formula & space group & functional & theoretical absorption onset relative to the band gap [eV] & lowest photon energy with direct absorption coefficient α_dir ≥ 10 μm⁻¹ [eV] & direct optical absorption coefficient α at λ = 589 nm [per μm] & theoretical maximum power conversion efficiency of a 0.5 μm thick solar cell from direct absorption [%] \\
\hline
orthorhombic K2TiGeS5 & Cmc21 & r2SCAN+rVV10 shifted to the HSE06 gap & 0.58 & 3.11 & 0.50 & 13.7 \\